Simulation summary

crystal, symmetry, system, functional, remark, result
wurtzite CoO(0001) with 5.7 bridging OH per nm² (a model of native cobalt oxide), -, "bis(ethylcyclopentadienyl)ruthenium adsorbed on a full inhibitor layer of acetylacetone (enol) (bound by Hacac + OH* → C5H7O2* + H2O; 2.8 per nm²), 1.40 nm² cell, gas at 10 Pa", transition-state theory on r²SCAN+rVV10, not checked against measurements; with estimated vibrations, "common logarithm of the fraction of sites occupied by the intact molecule at equilibrium at 250 °C, disregarding reactions -7.4"
"TiO₂:Al (rutile, 2 Al_Ti + 1 V_O in 16 f.u.)", -, "lowest arrangement found, (100) film clamped to the lattice of RuO2, space group P1", r²SCAN+rVV10, not checked against measurements; the rutile cell can't hold a distortion that may lower it, calculated energy band gap 2.44 eV
"calcium-doped ZrO₂ in the polar Pca2_1 phase, Ca on 3.12% of cation sites with compensating V_O on 1.56% of O sites", -, "clamped to the polar phase's (001) plane at +1% biaxial strain, in its own lowest orientation, one quasi-random Zr31CaO63 cell", LDA, not checked against measurements, calculated energy band gap (counting any defect levels) 3.47 eV
parallel bilayer of ZrS2 on H-MoTe2 in AbA BcA stacking, -, "sites lettered from the bottom, anions in capitals, strained to a common lattice", LDA, "not checked against measurements; rough, as the gap is nearly or fully closed; a negative gap means that bands overlap", calculated energy band gap -0.01 eV
cubic Ta, "Im3̄m, cubic", "in tension along [221], other stresses relaxed", r2SCAN, past the first instability in r2SCAN, volumetric strain at a tensile strain of 22.5% 7.9 %; volumetric strain at a tensile strain of 25% 9.0 %; volumetric strain at a tensile strain of 27.5% 10.1 %; volumetric strain at a tensile strain of 30% 11.0 %; volumetric strain at a tensile strain of 32.5% 11.7 %; volumetric strain at a tensile strain of 35% 12.1 %
isolated slab with 6 metal-atom layers built from bulk P21/c ZrO₂ in the (100) orientation, -, "1×2 cell, bare", r²SCAN+rVV10, not checked against measurements, ECoN in cation layer 1 from the surface (mean of both sides) 5.2; ECoN in cation layer 2 from the surface (mean of both sides) 6.7; ECoN in cation layer 3 from the surface (mean of both sides) 6.7
dissociative electron attachment to gas-phase HfF₂(OH)₂ yielding HfF(OH)₂⁻ + F, -, -, B2GP-PLYP-D3(BJ)//ωB97X-D3(BJ), not checked against measurements, thermodynamic threshold energy at 0 K 6.24 eV
amorphous InGaZnO4 (cooled at 3 K/ps), -, "Ga atom (neighbours O at 1.82, 1.86, 1.86 and 1.96 Å; nearest metal In at 3.01 Å; 2.01 Å from the defect) at an O vacancy (charge +1; the missing O was bonded to 1 In, 1 Ga and 2 Zn; nearest metals In at 1.7 Å, Ga at 2.0 Å, Zn at 2.3 Å, Zn at 2.6 Å and Ga at 3.5 Å)", HSE06 on r²SCAN geometries, a learned potential made the glass; this form is never the stable one in HSE06, local s spin magnetization inside the PAW sphere -0.002 electrons; p component of the local spin magnetization in the PAW sphere 0.000 electrons; d-orbital spin population in the atom's PAW sphere 0.004 electrons